DFT results

vdW-DF2 gives Be4CuAl intermetallic [F-43m] (-1.5% biaxial strain in the (110) plane) an average DOS within approximately ±0.2 eV of the Fermi level of 0.131 states/eV per atom. DFT (PBEsol) predicts that ThTiB4 [Cmmm] (on the lattice of ThVB4) has a lowest optical-branch frequency at the BZ center (negative for an imaginary mode) of 136.6 1/cm.